Sr5Fe4SO14 (space group P1) (temperature: 300) was studied in Boltzmann equation in PET-OMat, on a structure that the potential relaxed and DFT didn't, where its average phonon thermal conductivity at 300 K from Boltzmann transport with an ML potential equals 0.94 W/(m·K), its lattice thermal conductivity along the most conductive direction at 300 K from the Boltzmann transport equation with a machine-learned potential equals 1.06 W/(m·K), its lowest directional lattice thermal conductivity at 300 K from the Boltzmann transport equation with a machine-learning interatomic potential equals 0.78 W/(m·K), its max/min LTC anisotropy at 300 K (MLIP-BTE) equals 1.36, its mean lattice contribution to the thermal conductivity at 300 K with all elements monoisotopic (Boltzmann equation, machine-learnt potential) equals 0.94 W/(m·K) and its MLIP-BTE average phonon linewidth normalized by frequency at 300 K equals 7.53 %. CaAuGa (space group Pnma) was studied in r2SCAN, where its shear modulus G equals 30 GPa and its E-modulus equals 78 GPa.